DFT results

According to B3LYP-D4/C-PCM with no outer waters, [La(H3SiO4)2(H2O)6]⁺(aq) (square antiprismatic, singlet, ligand bound by 2 O, protonated at O ×6; ligand, in any protonation state: silicate) has a distance from La to the nearest O donor atom of the ligand of 2.420 angstrom, a longest La–O_L bond length of 2.483 angstrom, a shortest La–O(water) distance of 2.662 angstrom and a d_max(La–OH2) of 2.707 angstrom.